r²SCAN predicts that a neutral $\mathrm{V_{Si}}$ center in MnCo$_{2}$Si (P4/mmm) (supercell size: 32 atoms) has a mean outward shift of the defect site's first shell of neighbours of 0.004 Å and a largest shift of a host atom of 0.088 Å.

r²SCAN gives a neutral $\mathrm{Ga_{In}}$ center (site 2 of 2) in Sc$_{3}$In$_{3}$Ga$_{2}$N$_{8}$ (C2/m) (supercell size: 48 atoms) a mean outward shift of the defect site's first shell of neighbours of -0.118 Å and a largest shift of a host atom of 0.357 Å.

r²SCAN gives a neutral Sc vacancy in Sc4CdZnO8 (F-43m) (28-atom cell) a mean outward shift of the defect site's first shell of neighbours of 0.227 Å and a largest shift of a host atom of 0.288 Å.

r²SCAN predicts that a neutral $\mathrm{V_{Si}}$ center in CoTi$_{2}$Si$_{2}$ (P4/mbm) (supercell size: 30 atoms) has a mean outward shift of the defect site's first shell of neighbours of -0.060 Å and a largest shift of a host atom of 0.295 Å.

r²SCAN predicts that a neutral $\mathrm{V_{Sn}}$ center (next to 2 Ag, 1 Au and 3 Pd) in Pd$_{2}$AuAgSn$_{4}$ (P2/m) (supercell size: 32 atoms) has a mean outward shift of the defect site's first shell of neighbours of -0.021 Å and a largest shift of a host atom of 0.152 Å.

r²SCAN predicts that a neutral $\mathrm{Cu_{Ni}}$ center in NiCuAl$_{3}$ (R3m) (supercell size: 35 atoms) has a mean outward shift of the defect site's first shell of neighbours of 0.016 Å and a largest shift of a host atom of 0.048 Å.

r²SCAN gives a neutral N vacancy (site 2 of 2) in Sc10Ge4N3 (I4/mmm) (34-atom cell) a mean outward shift of the defect site's first shell of neighbours of 0.038 Å and a largest shift of a host atom of 0.167 Å.

r²SCAN gives a neutral $\mathrm{Fe_{Pt}}$ center (site 1 of 4) in Fe$_{2}$Pt$_{9}$Zn (P4/mmm) (supercell size: 48 atoms) a mean outward shift of the defect site's first shell of neighbours of -0.025 Å and a largest shift of a host atom of 0.072 Å.

HSE gives a neutral $\mathrm{Sb_{Br}}$ center (site 2 of 3) in Sr$_{4}$SbBr$_{5}$ (C2/m) (supercell size: 30 atoms) a mean outward shift of the defect site's first shell of neighbours of 0.061 Å and a largest shift of a host atom of 1.151 Å.

r²SCAN gives a neutral $\mathrm{Sb_{P}}$ center in In$_{2}$Al$_{2}$PSb$_{3}$ (P$\bar{4}$m2) (supercell size: 32 atoms) a mean outward shift of the defect site's first shell of neighbours of 0.186 Å and a largest shift of a host atom of 0.187 Å.

r²SCAN gives a neutral P-on-Al antisite (site 3 of 3) in GaAl3As2P2 (Pm) (32-atom cell) a mean outward shift of the defect site's first shell of neighbours of 0.060 Å and a largest shift of a host atom of 0.117 Å.

r²SCAN gives a neutral $\mathrm{V_{P}}$ center in Sr$_{2}$Pd$_{5}$P$_{2}$ (P4/mmm) (supercell size: 36 atoms) a mean outward shift of the defect site's first shell of neighbours of 0.134 Å and a largest shift of a host atom of 0.931 Å.

r²SCAN gives a neutral $\mathrm{Ga_{Y}}$ center (6-fold site) in Y$_{4}$GaN$_{3}$ (P6$_{3}$/mmc) (supercell size: 48 atoms) a mean outward shift of the defect site's first shell of neighbours of -0.001 Å and a largest shift of a host atom of 0.137 Å.

r²SCAN gives a neutral $\mathrm{V_{Si}}$ center (next to 1 Ge, 5 Mo and 3 Ti) in Ti$_{5}$Mo$_{5}$Ge$_{3}$Si$_{3}$ (Cm) (supercell size: 32 atoms) a mean outward shift of the defect site's first shell of neighbours of -0.078 Å and a largest shift of a host atom of 0.165 Å.

r²SCAN gives a neutral $\mathrm{Nb_{Ta}}$ center in Ti$_{2}$TaNbC$_{4}$ (Pmmm) (supercell size: 32 atoms) a mean outward shift of the defect site's first shell of neighbours of 0.011 Å and a largest shift of a host atom of 0.011 Å.

r²SCAN predicts that a neutral N vacancy (site 2 of 5) in InAl5N5As (P3m1) (36-atom cell) has a mean outward shift of the defect site's first shell of neighbours of 0.010 Å and a largest shift of a host atom of 0.108 Å.

r²SCAN+D3(BJ) predicts that a neutral $\mathrm{V_{Sb}}$ center (site 2 of 3) in Sb$_{3}$Te$_{2}$S (P$\bar{3}$m1) (supercell size: 48 atoms) has a mean outward shift of the defect site's first shell of neighbours of 0.032 Å and a largest shift of a host atom of 0.627 Å.

r²SCAN gives a neutral $\mathrm{Y_{Ir}}$ center (next to 3 Y and 6 Zn) in YIrZn (P31m) (supercell size: 27 atoms) a mean outward shift of the defect site's first shell of neighbours of 0.203 Å and a largest shift of a host atom of 0.426 Å.

r²SCAN predicts that a neutral $\mathrm{V_{Ta}}$ center in Ti$_{2}$TaSn (P4$_{2}$/mmc) (supercell size: 32 atoms) has a mean outward shift of the defect site's first shell of neighbours of 0.010 Å and a largest shift of a host atom of 0.103 Å.

r²SCAN predicts that a neutral Pb vacancy (site 1 of 2) in SrPb2Ti3O9 (Pm) (30-atom cell) has a mean outward shift of the defect site's first shell of neighbours of 0.211 Å and a largest shift of a host atom of 0.614 Å.

r²SCAN predicts that a neutral $\mathrm{V_{Al}}$ center (site 7 of 7) in Mg$_{3}$Al$_{13}$ (Amm2) (supercell size: 32 atoms) has a mean outward shift of the defect site's first shell of neighbours of -0.021 Å and a largest shift of a host atom of 0.145 Å.

r²SCAN predicts that a neutral $\mathrm{V_{O}}$ center in Zr$_{4}$C$_{2}$NO (R$\bar{3}$m) (supercell size: 32 atoms) has a mean outward shift of the defect site's first shell of neighbours of 0.000 Å and a largest shift of a host atom of 0.036 Å.

r²SCAN gives a neutral $\mathrm{Al_{Cr}}$ center in TiCrAlC (P$\bar{6}$m2) (supercell size: 32 atoms) (remark: doubtful) a mean outward shift of the defect site's first shell of neighbours of 0.080 Å and a largest shift of a host atom of 0.096 Å.

r²SCAN predicts that a neutral $\mathrm{V_{Ni}}$ center in NiAu$_{4}$Cu$_{3}$ (Pmmm) (supercell size: 32 atoms) has a mean outward shift of the defect site's first shell of neighbours of -0.013 Å and a largest shift of a host atom of 0.056 Å.